Computed values

[r2SCAN ΔSCF on r2SCAN+rVV10 geometries] Si(111):Cl with a single Cl on every topmost Si atom, C atom (in C4H10AlO; bonded to H, O and 2 C) of reacted AlMe2(OiPr) (split into C4H10AlClO (with Cl from the slab, with no bond to the surface) and CH3 (on Si)), coverage 0.87 per nm² (remark: not checked against measurements; other products may be lower): C 1s core-level shift with respect to C bound to H, O and 2 C in gas-phase dimethylaluminum isopropoxide = -0.72 eV, initial-state part of the C 1s shift (relative to C bonded to H, O and 2 C in gaseous AlMe2(OiPr)) = 0.38 eV, final-state shift ΔE_f of the C 1s level relative to C bonded to H, O and 2 C in gaseous Me2Al(O-i-Pr) = -1.10 eV
[TASK] an N vacancy with added 2 H near the interface of Si2N2O on Si(001), 0.2 Å into the Si from interface 1 (remark: one site in one model; the passivant doesn't stay bonded at the defect; the same calculation in HSE06 missed its lab check): E(+1/0) − E_V, with E_V of Si = 0.38 eV